* bare Rh(111), surface Rh atom (bonded to 9 Rh, and to Cl of the adsorbate; level with the adsorbate-free surface's top heavy atom; one of 2 alike) beside reacted AlCl3 (split into AlCl2 (on Rh) and Cl (on Rh)), coverage 1.01 per nm²: RPBE ΔSCF on r²SCAN+rVV10 geometries (remark: its lab check passed, but had no case like this; other products may be lower) rhodium 3d5/2 electron binding energy below the Fermi level after calibration against a single experimental peak 306.89 eV, Rh 3d5/2 chemical shift referenced to the substrate's own Rh 3d5/2 line -0.33 eV